Calculated properties

Formula & Symmetry & Case & Theory & Remark & Result \\
\hline
Ru & P6₃/mmc & ordered substitutional alloy with Mn occupying 1/16 of the Ru sites, neutral Ru15Mn cell of symmetry P-6m2, in tension along [0001], other stresses relaxed & DFT-r2SCAN & - & total magnetization per 16-atom cell under 0% tensile strain 0.91 μB; total magnetization per 16-atom cell under 1% tensile strain 0.86 μB; total magnetization per 16-atom cell under 2.5% tensile strain 0.79 μB; total magnetization per 16-atom cell under 5% tensile strain 0.73 μB; total magnetization per 16-atom cell under 7.5% tensile strain 0.76 μB; total magnetization per 16-atom cell under 8.8% tensile strain 0.77 μB \\
Ni3Al & Pm-3m & L12 structure, in shear on (111) along [11-2], other stresses relaxed & DFT-PBEsol & past the first instability in PBEsol & net magnetisation per cell of 4 atoms at 14% shear deformation 0.00 μB; net magnetisation per cell of 4 atoms at 17.5% shear deformation 0.00 μB; net magnetisation per cell of 4 atoms at 21% shear deformation 0.00 μB; net magnetisation per cell of 4 atoms at 24.5% shear deformation 0.00 μB \\